Simulation summary

CdCl2-type NiCl₂ (+2% biaxial strain in the (0001) plane) was studied in rev-vdW-DF2, where its cell parameter a equals 3.518 Å, its cell parameter along the c axis equals 16.74 Å, its density ρ equals 3.599 g/cc, its average distance from each atom to its closest neighbor equals 2.402 Å, its min. Ni–1NN distance equals 2.402 Å and its maximum first-shell Ni–neighbour separation r_max equals 2.402 Å. Experimentally, unstrained NiCl2 (CdCl2 type, R-3m) has a = 3.481, c = 17.3 Å (298 K). Experimentally, unstrained NiCl2 (R-3m) has a density of 3.6 g/cm³. Within GGA-PBEsol, Sr₂MnFeO₆ [No. 123] is found to have a cell parameter a of 3.793 Å, a cell parameter along the c axis of 7.597 Å, a density ρ of 5.804 g/cc, an average distance from each atom to its closest neighbor of 2.052 Å, a min. O–1NN distance of 1.892 Å and a maximum first-shell O–neighbour separation r_max of 1.906 Å. Within GGA-PBEsol, KNaTiO₃ [No. 15] (+3% uniaxial strain along [010]) is found to have a cell parameter a of 5.718 Å, a b-axis lattice constant of 11.32 Å, a cell parameter along the c axis of 5.413 Å, a density ρ of 3.023 g/cc, an average distance from each atom to its closest neighbor of 2.074 Å and a min. Na–1NN distance of 2.317 Å. Within rev-vdW-DF2, Nb3MoS8 [Pmm2] (-1% uniaxial strain along [001]) is found to have a cell parameter a of 3.299 Å, a b-axis lattice constant of 12.17 Å, a cell parameter along the c axis of 5.646 Å, a density ρ of 4.624 g/cc, an average distance from each atom to its closest neighbor of 2.447 Å and a min. Nb–1NN distance of 2.459 Å. Within GGA-PBEsol, NaSrHfBiO₆ [No. 216] is found to have a cell parameter a of 8.219 Å, a density ρ of 7.107 g/cc and an average distance from each atom to its closest neighbor of 2.214 Å. Pb3Ti2SnO9 [Cm] (+0.75% biaxial strain in the (001) plane) was studied in GGA-PBE, where its cell parameter a equals 11.30 Å, its b-axis lattice constant equals 5.513 Å, its cell parameter along the c axis equals 7.299 Å, its density ρ equals 7.338 g/cc, its average distance from each atom to its closest neighbor equals 2.023 Å and its min. O–1NN distance equals 1.732 Å. AuBiNb₂O₆ [No. 25] (-1.5% biaxial strain in the (100) plane) was studied in GGA-PBEsol, where its cell parameter a equals 3.711 Å, its b-axis lattice constant equals 7.486 Å, its cell parameter along the c axis equals 4.582 Å, its density ρ equals 8.973 g/cc, its average distance from each atom to its closest neighbor equals 2.053 Å and its min. Au–1NN distance equals 2.750 Å. Within rev-vdW-DF2, W3VS5Se3 [P3m1] (+2% biaxial strain in the (0001) plane) is found to have a cell parameter a of 3.281 Å, a cell parameter along the c axis of 24.89 Å, a density ρ of 7.154 g/cc, an average distance from each atom to its closest neighbor of 2.458 Å, a min. V–1NN distance of 2.356 Å and a maximum first-shell V–neighbour separation r_max of 2.511 Å.